Simulation summary

Zn_3 on TiN(111):O, with O in all sites of the next N layer, minimum-energy piled-up or vertical arrangement by r2SCAN+rVV10 (remark: the heaped form may be barely stable, or a saddle; an idealized termination) => min. d(Zn–Zn), intracluster 2.36 Å, d_min(O_surf) 2.09 Å, net atomic charge summed over the cluster, Bader method 1.06 e, net Hirshfeld spin moment of the cluster 0.5 μ_B, adhesion energy relative to the free cluster frozen in its supported geometry (positive = bound) 1.82 eV
Y2O3 in No. 206, bixbyite, sheared along [100] on (011) planes, other stresses held at zero by HSE06 on r2SCAN geometries (remark: the same calculation in r2SCAN missed its lab check; earlier instabilities weren't tested) => theoretical strength in shear τ_th (estimated at the strain of the r²SCAN stress peak) 14.7 GPa
substitutional F at the O site in low-density amorphous InGaZnO4 (ρ = 5.24 g/cm³), at an O position whose bonds measured 1.80 and 1.87 Å to Ga and 1.95 Å to Zn before the defect was introduced by hybrid DFT (HSE06) (remark: a learned potential made the glass; not checked against measurements; one site in one model; may include the glass's own relaxation) => Fermi level, counted upwards from the conduction band minimum, at which the ion takes two electrons and parts into a neutral O vacancy and a distant ion (charge +1) 0.31 eV
wurtzite AlN, Sc incorporated on the Al sublattice adjacent to Y incorporated on the Al sublattice, charge -1, spin 1/2, about C1 symmetry, nucleus: Al with 4 N at 1.85 to 1.90 Å, 5.4 Å from the atom with the most spin by PBEsol on HSE06 geometries (remark: rough, as it's sensitive to the k-mesh; the isotropic part lacks core polarization) => a_iso(²⁷Al) 23.2 MHz, ²⁷Al anisotropic hyperfine constant b (A∥ = a + 2b) 0.46 MHz
amorphous indium tin oxide (In:Sn = 5:1 in atomic ratio) with interstitial hydrogen, realization no. 6 of the 155-atom cell by HISS + transition-state theory with r2SCAN prefactors (remark: a learned potential made the glass; the activation energy is too high, to judge by measurements on In-Ga-Zn oxides) => log10 of the defect diffusion coefficient in cm²/s for charge state +1 at 100 °C -19.2, log10 of the defect diffusion coefficient in cm²/s for charge state +1 at 200 °C -15.4, log10 of the defect diffusion coefficient in cm²/s for charge state +1 at 300 °C -12.9, log10 of the defect diffusion coefficient in cm²/s for charge state +1 at 400 °C -11.1
Si(100)-(2×1) with every dimer capped by one OH and one H, the OH groups aligned on one side of the row, C atom (in a molecule with no bond to the surface; bonded to 3 H and C) of intact adsorbed SiMe3(OEt), adsorbed at a surface density of 0.85 × 10¹⁴ per cm² by r2SCAN ΔSCF on r2SCAN+rVV10 geometries (remark: not checked against measurements; the surface is metastable, as it has a lower form) => core-level C 1s binding-energy shift (relative to C bonded to 3 H and C in gaseous SiMe3(OEt)) -0.26 eV, initial-state part of the C 1s shift (relative to C bonded to 3 H and C in gaseous SiMe3(OEt)) 0.93 eV, final-state (screening) part of the C 1s shift (relative to C bonded to 3 H and C in gaseous SiMe3(OEt)) -1.19 eV
clean (110) surface of InP, I atom (in H2ISi; bonded to Si, and to In of the surface) of reacted SiH2I2 (split into H2ISi (on In and P) and I (on In)), adsorbed at a surface density of 0.68 × 10¹⁴ per cm² by r2SCAN+rVV10 (remark: other products may be lower) => I–Si bond length 2.50 Å, d(I–In_surf) 3.18 Å, height h above the top non-H atom of the adsorbate-free slab 1.9 Å
surface reaction HCHO* → CH2* + O* over Rh(111) at a Me-amd coverage of 2.5 per nm², 1.57 nm² cell, Me-amd: N,N'-dimethylacetamidinate by r2SCAN+rVV10//rev-vdW-DF2 (remark: not checked against measurements; the slab's lower magnetic state isn't used) => reaction energy with each species adsorbed separately -0.31 eV
reaction AlCl3* → AlCl2* + Cl* on Al-terminated γ-TiAl(110) precovered with 4.4 N(CH3)2 per nm², cell cross-section 1.37 nm^2 by harmonic transition-state theory on optB88-vdW//rev-vdW-DF2 (remark: the same calculation in rev-vdW-DF2 missed its lab check on clean surfaces' barriers; the saddle has no imaginary mode on a rigid slab; the layer rearranges into a higher form than its reference, and a lower one may exist; any barrier to entering the layer is left out; may be too fast, as any rise to the separated fragments isn't counted) => log10(reaction probability per collision from the gas) at 300 °C, site blocking by the layer ignored -0.1
TiSi in No. 62, vacancy-assisted Au migration, on the Si site, paired with a V_Si, axes b < c < a by optB86b-vdW on r2SCAN geometries (remark: the same calculation in r2SCAN missed its lab check) => extrinsic diffusion activation energy (fixed vacancy concentration) 2.83 eV
Ge-doped t-Hf0.75Zr0.25O2 (P42/nmc, 3.12% Ge on cation sites), stress-free, Hf23Zr8GeO64 SQS supercell, one configuration by hybrid DFT (HSE06) (remark: not checked against measurements) => ε_∞ (mean) 4.51
tetragonal PbTiO3 in P4mm, Pt on Ti's site by DD-RSH-CAM (remark: spin-orbit coupling matters here, and is left out; less sure for a partly filled d or f shell) => charge-state transition level (+/0) referenced to the VBM 0.65 eV, charge-state transition level (+/0) under the CBM 3.21 eV, charge-state transition level (0/2-) referenced to the VBM 1.73 eV, charge-state transition level (0/2-) under the CBM 2.13 eV, charge-state transition level (2-/4-) referenced to the VBM 2.37 eV, charge-state transition level (2-/4-) under the CBM 1.49 eV
amorphous SiO2 surface model (OH coverage = 4.1 nm⁻²), band of the C-C stretch of CH bonded to two C and Ru (the lower in wavenumber of 2 such; one mode per cell) at the reacting site before the step O-H* + O-Ru(C5H5)* → (O)2Ru* + CpH (earlier: RuCp2 binds at O-H and loses Cp as CpH), supercell cross-section 1.5 nm² by DFT-PBEsol (remark: not checked against measurements; one small patch, and a learned potential made the glass) => I_IR per cell (E ⊥ surface) 0.0 km/mol
Al diffusion along the coincidence interface of Cu(111) with Si-terminated 3C-SiC(111), domain-matched at 13:9 surface unit cells, 13.9° twist, SiC carrying strains of -1.4% and -1.4% by RPBE (remark: the same calculation in r2SCAN missed its lab check; an idealized interface) => activation energy for migration of the Al–vacancy pair on Cu sites along [-101] 0.69 eV, activation energy for migration of the Al–vacancy pair on Cu sites along [1-21] 0.69 eV
amorphous In-Ga-Zn-O (In:Ga:Zn = 2:1:3), In atom (bonded to 5 O; to 6 O without the defect; 2.56 Å from the defect) at an O vacancy (charge 0; the missing O was bonded to 2 In and 1 Zn; nearest metals In at 2.0 Å, Zn at 2.3 Å, In at 2.6 Å, Zn at 2.6 Å and In at 3.0 Å) by DFT (r2SCAN) (remark: such values missed their lab check, which had only other elements; a learned potential made the glass; it may ionize in a larger cell) => ¹¹⁵In quadrupolar coupling constant C_Q 270 MHz, quadrupolar asymmetry 0.62
monoclinic ZrO2 in P21/c, C on O's site next to Nb on Zr's site, in its lowest form at each charge by DD-r2SCAN (remark: not checked against measurements) => relaxation volume for q = -2, E_F at the VBM 7.7 Å3, charge-state -2 relaxation volume, Fermi level pinned to the conduction band edge 7.1 Å3
Sc(Me-amd)Cp2 adsorbed on Al/Sc-terminated Al3Sc(111) precovered with 15.3 Al per nm², 2.03 nm² cell, Me-amd: N,N'-dimethylacetamidinate by r2SCAN+rVV10//rev-vdW-DF2 (remark: the same calculation in rev-vdW-DF2 missed its lab check on clean surfaces; the surface itself rearranges; the layer rearranges into a higher form than its reference, and a lower one may exist; the clean surface was searched harder than the layer) => adsorption energy difference from the bare surface (positive if weaker) 0.48 eV
alpha-Al2O3, C incorporated on the O sublattice adjacent to C incorporated on the O sublattice, C1 geometry, q = +1 by RPBE at r2SCAN's lattice => C-C bond distance at the defect site 1.338 Å
rutile GeO2 in P42/mnm, Y on Ge's site, net spin 1 μB at charge 0 and 0 μB at charge -1 by hybrid DFT (HSE06) (remark: from an extrapolated curve; such barriers missed their lab check, and real ones can be far lower) => electron capture barrier from Marcus theory (initial charge state 0) 1.13 eV, classical activation energy for hole capture at charge -1, from the CC diagram 0.11 eV, Marcus barrier for hole capture in charge state -1 0.14 eV
dissociation of [Hg(C2H8N2)(H2O)4]²⁺ into [Hg(C2H8N2)(OH)]⁺, H⁺ and 3 H2O in water, ligand, in any protonation state: ethylenediamine by PBE0-D3(BJ)/SMD//B3LYP-D4 with 12 explicit outer waters (remark: the same calculation in ωB97M-V/SMD missed its lab check; the method's mean absolute error on like measurements is 2.2 log units) => acid dissociation constant (pKa) at 25 °C 1.1
HCO on CO/Mo(110) at a precoverage of 12.5 CO/nm², cell cross-section 1.12 nm^2 by rev-vdW-DF2 => Bader charge on the adsorbate (net) -0.99 e, ΔWF on adsorption 0.24 eV, largest harmonic frequency of the adsorbed species 2956 cm-1
h-BN in P63/mmc, C on N's site next to interstitial H, at the measured lattice, charge 0 by DFT (r2SCAN) (remark: such values missed their lab check, which had only other elements) => initial-state B 1s BE shift vs. the perfect crystal (avg. of 3 atoms, 1.7 Å from defect center) -0.66 eV, initial-state ΔBE(B 1s) vs. defect-free crystal (single atom at r = 2.7 Å from defect center) 0.09 eV, initial-state ΔBE(B 1s) vs. defect-free crystal (single atom at r = 3.0 Å from defect center) 0.05 eV, initial-state B 1s BE shift vs. the perfect crystal (avg. of 3 atoms, 3.9 Å from defect center) -0.11 eV
MgF2 in No. 136, rutile-type structure, uniaxial tension along [001], other stresses relaxed by DFT-PBEsol => true stress σ at a tensile strain of 1% 1.61 GPa, true stress σ at a tensile strain of 2.5% 3.86 GPa, true stress σ at a tensile strain of 5% 7.31 GPa, true stress σ at a tensile strain of 7.5% 10.3 GPa, true stress σ at a tensile strain of 10% 12.9 GPa, true stress σ at a tensile strain of 12.5% 15.2 GPa
amorphous InGaO_x (In/Ga = 2/1), In atom (bonded to 5 O; 3.47 Å from the defect) at interstitial H (charge -1; as H on metal; nearest metals Ga at 1.6 Å, In at 2.3 Å, In at 2.9 Å, In at 3.5 Å and In at 3.6 Å) by HSE06 on r2SCAN geometries (remark: such values missed their lab check, which had only other elements; a learned potential made the glass; usually not the lowest form at this charge; includes a lasting rearrangement of the glass) => ¹¹⁵In quadrupolar coupling constant C_Q 201 MHz
near-interface O interstitial in the o-Hf0.5Zr0.5O2(100)/a-Al2O3 stack, 4.4 Å into the amorphous Al2O3 from interface 1, bonded to 3 Al at charge 0, bonded to 3 Al at charge -2, Fermi level at the VBM of orthorhombic Hf0.5Zr0.5O2, against O2 molecules by DFT (r2SCAN) (remark: one site in one model; the defect moves or rebonds away from this site; not checked against measurements) => formation energy of the defect with charge q = 0 0.60 eV
Be_Ti in a-TiB2, averaged over the different sites by PBEsol on r2SCAN geometries (remark: not checked against measurements; a learned potential made the glass; some hops end in hardly any well; sites were chosen for an easy hop of the host's atom) => jump barrier into an adjacent titanium vacancy 0.40 eV
bare (111)-oriented nickel surface, ordered monolayer of the alkyne C8H6 (R-C≡CH → RCC* + ½ H2, R = phenyl), surface density 4.81 molecules per nm², 2 in each cell by rev-vdW-DF2 (remark: this kind of calculation missed its lab check) => film thickness from the topmost atom of the uncoated substrate to the topmost atom of the monolayer, ignoring hydrogen 5.7 Å
O2 adsorbed on amorphous Si3N4 with 4.3 F and 4.3 NH per nm², coverage 0.86 per nm², intact by r2SCAN+rVV10 (remark: one small patch, and a learned potential made the glass; the surface is metastable, as it has a lower form; at best metastable, as a reacted form is lower in r2SCAN+rVV10) => d_min(O_ads···H_surf), nonbonded 2.39 Å, largest change in d(O–O) from the free to the adsorbed molecule 0.001 Å
RuCp2 adsorbed on fluorinated bixbyite In2O3(111), with 10.1 F per nm², coverage 0.56 × 10¹⁴ cm⁻², molecular state by r2SCAN+rVV10 (remark: the gap nearly closes, so it's sensitive to the cell and method; one of several forms of this termination) => d_min(C_ads···In_surf), nonbonded 3.03 Å
polar orthorhombic Pca21 phase of ZrO2 codoped with nitrogen on 3.12% and hydrogen on 3.12% of the anion sites, polarization flipped uniformly in a stress-free Zr32O60N2H2 cell, Pbcm route with oxygen moving to the other side of the cation planes by r2SCAN+rVV10 (remark: not checked against measurements) => activation barrier for ferroelectric switching 135.4 meV per formula unit, energy difference between the reversed and initial states at fixed dopant positions 12.9 meV per formula unit, ferroelectric polarization P_s along c, half of the total reversal 2P_s 65.8 μC cm⁻²
TiSi2 in Cmcm, Ge migration by the vacancy mechanism, on Si's site, paired with a vacancy of Si, axes a < c < b by optB86b-vdW on r2SCAN geometries (remark: the same calculation in r2SCAN missed its lab check) => extrinsic diffusion activation energy (fixed vacancy concentration) 0.64 eV
cyclo[CH2CH2CHCHCH2CHCHCH] adsorbed on Pt(111) by rev-vdW-DF2 (remark: this method missed its lab check) => formation energy ΔE_f with respect to gaseous CH4 and H2 6.10 eV